Simulation summary

We ran DFT-r2SCAN on orthorhombic HfWO4 in Cmmm and found that its unit-cell parameter a is 6.767 Å, its unit-cell parameter b is 6.928 Å, its unit-cell edge length c is 3.058 Å, its mass per unit volume is 9.875 g/cc and its avg. NN distance r_NN is 2.027 Å.